LDA gives NiGaSn2O6 [R3] a theoretical band gap Eg of 0.00 eV.
PET-OMat-S (machine-learned potential) gives Mo₆Nb₂C₃N₅ [P3m1] a K0 of 325 GPa.
HSE06 gives Si substituting for Ga (site 3 of 4) in Ga4AlN2P3 [R3m] (1 in 12) a DOS near EF (about ±0.4 eV) of 0.090 states/eV per atom.
PET-OMat-S (machine-learned potential) predicts that a Ta substitutional on Y (Ta_Y) in NiYGe [Pnma] (1-in-8 replacement) has an energy of substitution of 1.60 eV.
rMS-RPBEl gives neutral Sc on the Pd site (Sc_Pd) (10-fold site) in SnPdSc [P-62c] (36-atom simulation cell, with respect to the elemental phases) (remark: doubtful: it includes the strain energy of another functional's geometry) an E_f of 3.14 eV.
r2SCAN gives SnNi₄SiO₈ [F-43m] a crystal density of 5.913 g/cm³, an average nearest-neighbour interatomic distance of 1.866 Å, a unit cell dimension a of 8.303 Å, a mean Si–neighbor distance (4 nearest neighbors) of 1.673 Å and a mean Sn–neighbor distance (4 nearest neighbors) of 1.950 Å.
LDA (VWN) predicts that Ga₂ZnAu₂La(11-20) [P-3m1] (8.7 Å slab) (remark: doubtful: it includes the strain energy of another functional's geometry) has a surface energy σ of 1.20 J/m^2.
SCAN+rVV10 gives MgSr₂Sb₂(1 0 0) [Cmc2₁] (4.7 Å slab) an electron affinity (EA) of 3.10 eV.
HISS gives CuGd₃O₆(1 1 0) [P-1] (5.9 Å slab) a magnetic moment of 2.10 μB/atom.
optB88-vdW predicts that Pt₃Sn₂S₃Se₇ [P3m1] has a DOS near EF (about ±0.4 eV) of 0.135 states/eV per atom.
PBEsol gives NiAl2 [C2/m] a formation energy from the elements of -0.28 eV per atom.
r2SCAN+D3(BJ)-ATM gives a neutral vacancy on the In sublattice (V_In) (next to 1 In and 3 Se) in GaIn₂Se₃ [C2/m] (36-atom simulation cell, with respect to the elemental phases) (remark: doubtful: it includes the strain energy of another functional's geometry) an E_f of 3.31 eV.
PET-MAD-S 1.6 (machine-learned potential) predicts that neutral Cu on the Au site (Cu_Au) in Cu₄Au₂Pt [I4/mmm] (28-atom simulation cell, with respect to the elemental phases) has an E_f of 0.33 eV.
PBEsol gives NbTiCN(1 1 0) [I4₁md] (6.1 Å slab) a DOS near EF (about ±0.2 eV) of 0.448 states/eV per atom.
r2SCAN gives a neutral C interstitial in La3ZnO [Imma] (30-atom cell) (remark: doubtful: the cell, or its vacuum, may be too small for this result) a DOS near EF (about ±0.4 eV) of 0.667 states/eV per atom.
HSE06 gives the (11-20) surface of ScAg2InO4 [P-3m1] (8.1 Å film) a theoretical Eg^dir of 2.268 eV.
PBEsol gives Co₄Cr [I4/m] (remark: doubtful; without LO-TO splitting) a highest-frequency Γ mode without LO–TO splitting of 267 cm⁻¹.
r2SCAN gives a Rb substitutional on Ba (Rb_Ba) in Cu₃BaO₄ [Cmmm] (1-in-4 replacement) an energy of substitution of 3.30 eV.
rVV10 predicts that a Sn substitutional on Pd (Sn_Pd) in 1T-PdSe₂ [P-3m1] (1-in-9 replacement) has an energy of substitution of 0.06 eV.
r2SCAN+rVV10 gives BaSbO₃ [C2/m] (remark: doubtful) an orientationally averaged effective hole mass (harmonic average) of 0.603 m_e.
HSE06 predicts that a (110) slab of AlCo₂Mn (around 10 angstroms thick, outermost aluminum swapped out for silicon) has a theoretical band gap Eg of 0.00 eV.
SevenNet-l3i5 (machine-learned potential) gives Au4Ag [C2/m] (remark: doubtful) an isotropic shear modulus μ (Hill approximation) of 14.30 GPa, an E_VRH of 41.32 GPa, a ν (Hill average) of 0.445, an aggregate compressional wave velocity VP of 2.967 km/s, a transverse sound velocity vt of the polycrystalline aggregate of 0.933 km/s and a Debye temperature from elastic constants of 120.5 K.
HSE06+D3(BJ) gives neutral interstitial O (Oᵢ) in Hf₂Se₃Te [Pm] (24 atoms per supercell) a theoretical largest eigenvalue gap in the neighborhood of the Fermi level of 0.987 eV and a theoretical occupied-unoccupied gap of 0.987 eV.
HSE06+D3(BJ) gives SnTaHfSe₆ [Cm] a DOS near EF (about ±0.4 eV) of 0.203 states/eV per atom.
HSE06 gives a Sc substitutional on Ca (Sc_Ca) in Rh₂CaSrGe₂ [P4mm] (1-in-4 replacement) an energy of substitution of -0.19 eV.
PBEsol gives a (10-10) slab of Ag₆CaSr₂ (~7 Å thick ({11-20} of the parent hexagonal lattice), outermost Ag replaced by Cd) a work function φ of 3.50 eV.
MACE-MPA-0 (machine-learned potential) predicts that a neutral W vacancy in NbWMoCo5 [Amm2] (32-atom cell, from the pure elements) has an E_f of 2.71 eV.
PBEsol gives TaGdNaKO₅(1 0 0) [P4/nmm] (11.3 Å slab) an electron affinity (EA) of 1.10 eV.
MS1 gives Si₃CSn₂(0 1 0) [Cm] (3.8 Å slab) an ionisation energy of 4.93 eV.
r2SCAN+D3(BJ) gives a nanosheet of Hf₅Se₆Te₄ [Cm] (1L) a cleavage energy Ecl of 0.31 J/m^2.
r2SCAN+rVV10 gives Ge₂O₃ [R-3] a photon energy at which the absorption coefficient reaches 10 μm⁻¹ of 3.877 eV, an optical reflectance for 589 nm light of 13.16 %, a refractive index n (λ = 589 nm) of 2.139, an optical extinction coefficient at a wavelength of 589 nm of 0.000, a refractive index n (λ = 193 nm) of 1.920 and an optical extinction coefficient at a wavelength of 193 nm of 0.913.
r2SCAN predicts that In substituting for V in B2 VRu [Pm-3m] (6.25% In) has a DOS near EF (about ±0.4 eV) of 1.339 states/eV per atom.